We ran CCSD(T)//ωB97X-D3(BJ) on the gas-phase dissociative electron attachment e⁻ + Co(CO)(NO)(OH2) → Co(CO)(NO)⁻ + H2O (remark: not checked against measurements; some of this molecule's thresholds have a large triples correction) and found that its thermochemical threshold energy at 0 K is -0.57 eV.
We ran B2GP-PLYP-D3(BJ)//ωB97X-D3(BJ) on the gas-phase dissociative ionization e⁻ + InH2(tBu) → InH2⁺ + tBu + 2 e⁻ (remark: not checked against measurements) and found that its thermochemical threshold energy at 0 K is 8.89 eV.
We ran r2SCAN-D4//ωB97X-D3(BJ) on the gas-phase dissociative ionization e⁻ + Ni(C2Me2)(CO)3 → Ni(C2Me2)(CO)2 + CO⁺ + 2 e⁻ (C2Me2: 2-butyne) (remark: not checked against measurements) and found that its thermochemical threshold energy at 0 K is 14.49 eV.
We ran PBE0-D3(BJ)//ωB97X-D3(BJ) on the gas-phase dissociative ionization e⁻ + SiH2(OEt) → SiH2 + OEt⁺ (rearranged) + 2 e⁻ (remark: not checked against measurements) and found that its thermochemical threshold energy at 0 K is 10.11 eV.
We ran B2GP-PLYP-D3(BJ)//ωB97X-D3(BJ) on the electron-impact fragmentation of PtO(OH) gas into the cation Pt(OH)⁺ and the atomic anion O⁻ (remark: not checked against measurements; spin-contaminated) and found that its thermochemical threshold energy at 0 K is 12.16 eV.
When the CF<sub>3</sub>⁻ + Sb(CF<sub>3</sub>) fragmentation channel in DEA to gaseous Sb(CF<sub>3</sub>)<sub>2</sub> is calculated with ωB97M-V//ωB97X-D3(BJ) (remark: not checked against measurements), the thermochemical threshold energy at 0 K is 0.41 eV.
When the EI fragmentation Pd(CO)<sub>3</sub> + e⁻ → [CO]⁺ + Pd(CO)<sub>2</sub> + 2e⁻ (gas phase) is calculated with ωB97M-V//ωB97X-D3(BJ) (remark: not checked against measurements), the thermochemical threshold energy at 0 K is 14.85 eV.
We ran ωB97M-V//ωB97X-D3(BJ) on the gas-phase dissociative ionization e⁻ + GaCp → Ga⁺ + Cp + 2 e⁻ (remark: not checked against measurements) and found that its thermochemical threshold energy at 0 K is 9.52 eV.
We ran B2GP-PLYP-D3(BJ)//ωB97X-D3(BJ) on the electron-impact fragmentation of FeCl<sub>2</sub>(CO)<sub>4</sub> gas into the cation FeCl(CO)<sub>4</sub>⁺ and the atomic anion Cl⁻ (remark: not checked against measurements; a ground state's spin is unsure) and found that its thermochemical threshold energy at 0 K is 7.12 eV.
When the gas-phase dissociative ionization e⁻ + AlH(iBu) → AlH + iBu⁺ (rearranged) + 2 e⁻ is calculated with PBE0-D3(BJ)//ωB97X-D3(BJ) (remark: not checked against measurements), the thermochemical threshold energy at 0 K is 8.33 eV.
When the electron-impact fragmentation of NbF<sub>2</sub>Cl<sub>3</sub> gas into the cation NbFCl<sub>3</sub>⁺ and the atomic anion F⁻ is calculated with B2GP-PLYP-D3(BJ)//ωB97X-D3(BJ) (remark: not checked against measurements), the thermochemical threshold energy at 0 K is 9.20 eV.
We ran CCSD(T)//ωB97X-D3(BJ) on the gas-phase dissociative electron attachment e⁻ + AlCl(NMe2) → Al(NMe2) + Cl⁻ (remark: not checked against measurements) and found that its thermochemical threshold energy at 0 K is -0.23 eV.
When the dissociative (e,2e) reaction of gas-phase GaCl<sub>2</sub>I leading to neutral GaClI and the Cl⁺ ion is calculated with CCSD(T)//ωB97X-D3(BJ) (remark: not checked against measurements), the thermochemical threshold energy at 0 K is 16.97 eV.
When the gas-phase dissociative ionization e⁻ + ZrCp2 → ZrCp + Cp⁺ + 2 e⁻ is calculated with B2GP-PLYP-D3(BJ)//ωB97X-D3(BJ) (remark: not checked against measurements; a ground state's spin is unsure), the thermochemical threshold energy at 0 K is 13.29 eV.
When the gas-phase dissociative electron attachment e⁻ + InF3(SMe2) → InF2(SMe2)⁻ + F is calculated with ωB97M-V//ωB97X-D3(BJ) (remark: not checked against measurements), the thermochemical threshold energy at 0 K is 2.08 eV.
When dissociative ionization of gaseous V(OH) by electron impact yielding V⁺ + OH + 2 e⁻ is calculated with PBE0-D3(BJ)//ωB97X-D3(BJ) (remark: not checked against measurements), the thermochemical threshold energy at 0 K is 11.08 eV.